Task: estimate the ωB97X-D3(BJ) result for the gas-phase protolysis Zr(OH)3Cl + H2O → Zr(OH)4 + HCl.
Answer: Zr-O distance (new bond in the first product) 1.93 Å, Zr-O Mayer bond order (new bond in the first product) 0.88, Hirshfeld charge on the Zr in the first product 0.88 e, H-Cl distance (new bond in the second product) 1.28 Å and H-Cl Mayer bond order (new bond in the second product) 0.99

Q: What does B3LYP-D4/C-PCM give for the second transition state in the aqueous cleavage of the Zr-O bond of ZrF3-OZr(OH)3 (a cluster model of ZrO2) by HF2⁻ (3 further explicit waters, etchant at 1 mol/L, a path on which the metal first binds the new group; at this point: Zr-F forms and Zr-O breaks)?
A: The Zr-O distance (bond to the leaving group) is 2.009 Å, the magnitude of the imaginary frequency is 114 cm-1, the Zr-F distance (forming bond) is 2.843 Å and the angle between the forming bond and the bond to the leaving group is 79 degrees.